* amorphous InGaZnO_x (In/Ga/Zn molar ratio 4/2/3), random O atom, undefected: LAK with a full core hole on r2SCAN geometries (remark: such values missed their lab check; a learned potential made the glass) scatter (1σ) of the centroid of the O K-edge absorption (over 32 sites) 0.26 eV, centroid of the O K-edge absorption (over 528 to 548 eV, with 1 eV broadening, calibrated to ZnO's measured peak, mean over the 3 sites where it's bonded to 2 In, 1 Ga and 1 Zn) 538.58 eV, centroid of the O K-edge absorption (over 528 to 548 eV, with 1 eV broadening, calibrated to ZnO's measured peak, mean over the 3 sites where it's bonded to 2 In and 1 Zn) 538.34 eV, centroid of the O K-edge absorption (over 528 to 548 eV, with 1 eV broadening, calibrated to ZnO's measured peak, mean over the 3 sites where it's bonded to 3 In and 1 Zn) 538.37 eV, centroid of the O K-edge absorption (over 528 to 548 eV, with 1 eV broadening, calibrated to ZnO's measured peak, mean over the 4 sites where it's bonded to 1 In and 2 Ga) 538.60 eV, centroid of the O K-edge absorption (over 528 to 548 eV, with 1 eV broadening, calibrated to ZnO's measured peak, mean over the 6 sites where it's bonded to 1 In, 1 Ga and 1 Zn) 538.48 eV
* amorphous InGaZnO4 (cooled at 3 K/ps), random O atom, defect-free: r2SCAN with a full core hole (remark: such values missed their lab check; a learned potential made the glass) scatter (1σ) of the centroid of the O K-edge absorption (over 32 sites) 0.29 eV, centroid of the O K-edge absorption (over 528 to 548 eV, with 1 eV broadening, calibrated to ZnO's measured peak, mean over the 6 sites where it's bonded to 2 Ga and 1 Zn) 538.73 eV, centroid of the O K-edge absorption (over 528 to 548 eV, with 1 eV broadening, calibrated to ZnO's measured peak, mean over the 3 sites where it's bonded to 1 Ga and 2 Zn) 538.79 eV, centroid of the O K-edge absorption (over 528 to 548 eV, with 1 eV broadening, calibrated to ZnO's measured peak, mean over the 3 sites where it's bonded to 2 In, 1 Ga and 1 Zn) 538.39 eV, centroid of the O K-edge absorption (over 528 to 548 eV, with 1 eV broadening, calibrated to ZnO's measured peak, mean over the 3 sites where it's bonded to 3 In and 1 Ga) 538.38 eV, centroid of the O K-edge absorption (over 528 to 548 eV, with 1 eV broadening, calibrated to ZnO's measured peak, mean over the 3 sites where it's bonded to 1 In, 1 Ga and 1 Zn) 538.61 eV